Computed values

r2SCAN run on Sc3Ir2Sn in P4/mmm finished: shear modulus = 54.1 GPa, Young's modulus = 140 GPa, Poisson ratio = 0.30, density = 9.41 g/cm³, hydrostatic bulk modulus = 115 GPa, universal anisotropy index = 0.57
r2SCAN run on Y10Ga3Sb3 in P-62m finished: log moment slope with log volume = 3.85, hydrostatic bulk modulus = 65.5 GPa
r2SCAN run on Ni2InSn2 in Pmmn finished: states at Fermi level with spin-orbit coupling = 0.29 per eV per atom
r2SCAN+rVV10 run on CsTl3Cl4 in Cmmm finished: energy above hull = 51 meV/atom, cohesive energy = 3.08 eV/atom, density = 5.36 g/cm³, formation energy with spin-orbit coupling = -1.378 eV/atom
r2SCAN run on Ca2MgZn3Sn4 in P-4m2 finished: colour CIELAB (L*) = 79, colour CIELAB (a*) = -3, colour CIELAB (b*) = -4, colour CIELAB (C*) = 5
r2SCAN+rVV10 run on Cd(H2PO4)2·2H2O in P21/c finished: electron mass (along b) = 0.48 m_e, electron mass (at 9° from c) = 0.53 m_e, electron mass (at 9° from the normal to the bc plane) = 0.59 m_e
r2SCAN run on Pd4Bi3 in I4/mmm finished: mean Bader charge (Pd) = -0.33 e, mean Bader charge (Bi) = 0.44 e
r2SCAN shifted to the HSE06 gap run on Na2CaEuF8 in I-4m2 finished: refractive index at 589 nm (across c) = 1.22, refractive index at 589 nm (along c) = 1.27